First-principles data

tetragonal Ba3Si2 (P43212)
functional: PET-OMAD-S (machine-learned potential)
remark: without LO-TO splitting
ω_max(Γ): 343 cm⁻¹

ordered MoS0.5Se1.5, 2D sheet
functional: WC
remark: doubtful
ionization energy: 5.61 eV

tetragonal ordered Ge0.5Si0.5O2 (I-4)
functional: optB88-vdW
ΔEf: -2.15 eV atom⁻¹

monoclinic ordered Mg0.25Cd0.25Zn0.5Te (Pm)
functional: HSE
theoretical band gap: 2.00 eV

tetragonal AuMn (P4/nmm)
functional: MACE-MPA-0 (machine-learned potential)
remark: not the ground state
atomic volume: 16.6 Å3/atom

monoclinic Hf2Ti3Mo3N8 (Pm), under 5 GPa
functional: GGA-PBEsol
DOS within ~0.4 eV of EF: 0.367 states/eV per atom

In7AlN8 (Pm), -0.5% biaxial strain in the (001) plane
functional: GGA-PBE
atomic volume: 15.2 Å3/atom

ZrSSe, 2D sheet, +2% equibiaxial in-plane strain
functional: LDA
lowest zone-center optical phonon frequency (negative if imaginary): 115.2 cm⁻¹

monoclinic ordered Hf0.75Ti0.25O2 (P2/m), under 3 GPa
functional: HSE
theoretical smallest valence-to-conduction band gap at the same k-point: 3.919 eV

orthorhombic MnFe3 (Pmm2), biaxial ε∥ = -1.6%, (010) plane
functional: PET-OMat-S (machine-learned potential)
strain energy Es: 10.21 meV per atom
mean in-plane normal stress in the tension-positive convention: -10.06 GPa

CuPt-ordered InP0.5As0.5 (R3m), uniaxially strained by -0.5% along [0001]
functional: PET-OMAD-S (machine-learned potential)
remark: without LO-TO splitting
ω_max(Γ): 307 cm⁻¹

cubic MoCoSi (F-43m)
functional: PET-OMat-S (machine-learned potential)
remark: without LO-TO splitting
ω_max(Γ): 317 cm⁻¹

cubic NiCo2Se4 (Fd-3m), same cell size and shape as NiCo2S4
functional: GGA-PBEsol
mean distance to the closest neighbouring atom: 2.145 Å
mean distance d_avg of the 4 nearest atoms from the Se site: 2.202 Å

rhombohedral TiAl2NbCo8 (R3m)
functional: r²SCAN
remark: doubtful
net magnetization: 0.83 μB per atom

orthorhombic GaAlPBi (Pmm2), same cell size and shape as GaAlPSb
functional: LDA
theoretical band gap: 0.00 eV

Li2Ag (P6/mmm)
functional: GGA-PBE
DOS within ~0.2 eV of EF: 0.343 states/eV per atom
mean magnitude of the group velocity on the Fermi surface: 7.946 10⁵ m/s
modulus of rigidity (Hill average): 13.50 GPa
E_VRH: 35.78 GPa
elastic stiffness coefficient c11: 50.04 GPa
elastic stiffness coefficient c12: 24.72 GPa

tetragonal barium calcium tungsten oxide (I4/m)
functional: vdW-DF-C09
bulk modulus: 124 GPa

AlGaN2 (P3m1)
functional: PBE+D3(BJ)
calculated density: 5.048 g/cm3
mean distance to the closest neighbouring atom: 1.909 Å
lattice parameter a: 3.055 Å
lattice constant c: 20.31 Å
mean distance between the Ga site and its first-shell neighbors: 1.938 Å

hexagonal W2CO (P-6m2)
functional: GGA-PBE
calculated density: 14.93 g/cm3
mean distance to the closest neighbouring atom: 2.207 Å
lattice parameter a: 2.903 Å
lattice constant c: 6.028 Å
mean distance d_avg of the 6 nearest atoms from the W site: 2.257 Å

In5GaPAs5 (Cm)
functional: MACE-MPA-0 (machine-learned potential)
modulus of rigidity (Hill average): 24.21 GPa
E_VRH: 63.38 GPa
polycrystalline Poisson's ratio ν (Hill average): 0.309
Vickers hardness predicted by an empirical model: 3.656 GPa
longitudinal wave velocity of the polycrystalline aggregate: 4.123 km/s
shear sound speed (polycrystalline): 2.168 km/s

hexagonal WIrO4 (P-6m2)
functional: GGA-PBE
remark: doubtful: it includes the strain energy of another functional's geometry
ΔEf: -0.79 eV atom⁻¹

tetragonal In2GaP3 (I-4m2)
functional: WC
average electron effective mass: 0.07 m_0

rhombohedral MgY4ScOs2 (R-3m), under 3 GPa
functional: GGA-PBE
relative volume variation: -3.282 %

orthorhombic ordered Ga0.2Al0.8Sb (Imm2)
functional: HSE06@PBE
theoretical band gap: 1.50 eV
experiment: Ga0.2Al0.8Sb (alloy, F-43m): band gap = 1.49 eV (300 K, cast ingot, p-type 8.6e17 to 2.8e18 cm-3, optical)

hexagonal WTaS4 (P-6m2)
functional: GGA-PBE
DOS within ~0.2 eV of EF: 0.390 states/eV per atom

ZrHf3Si4 (Pm)
functional: LDA
remark: doubtful: it includes the strain energy of another functional's geometry
total energy with respect to the Cmc21 configuration with 40% unlike-atom pairs: 0.164 meV per atom

Zr5Al2C3 (R-3m), +1.6% biaxial strain in the (11-20) plane, other dimensions held
functional: AM05
DOS within ~0.2 eV of EF: 0.309 states/eV per atom

rhombohedral CaGa2As2 (R-3m), uniaxially strained by -2% along [11-20]
functional: PET-OMAD-S (machine-learned potential)
remark: without LO-TO splitting
ω_max(Γ): 273 cm⁻¹

monoclinic ordered ZnIn0.5Ga0.5AlO4 (Pm)
functional: r²SCAN
theoretical smallest valence-to-conduction band gap at the same k-point: 2.328 eV

alpha-stannous oxide (P4/nmm)
functional: optB86b-vdW
elastic stiffness coefficient c44: 30.54 GPa
polycrystalline Poisson's ratio ν (Hill average): 0.247

cubic beryllium sulphate (F-43m)
functional: r²SCAN
ΔEf: -1.90 eV atom⁻¹
experiment: BeSO4 (tetragonal, I-4): formation enthalpy = -1200.8 kJ/mol (298 K)

rhombohedral ordered Hf0.5Ti0.5C (R-3m)
functional: LDA
DOS within ~0.2 eV of EF: 0.155 states/eV per atom
mean magnitude of the group velocity on the Fermi surface: 5.598 10⁵ m/s